formula  system  method  remark  isotropic ¹H hfcc, average of the 9 sites where it's bound to 1 In and 1 Ga [MHz]
amorphous In-Ga-O with In:Ga = 1:5  H that isn't a hydroxyl's at an O vacancy holding one H (charge 0; with one electron trapped on metals)  r²SCAN  not checked against measurements; a learned potential made the glass; such forms are almost never the stable ones; some sites may ionize in a larger cell; some sites aren't minima in HSE06; some sites have a separate and much higher structure than the next lower charge's  42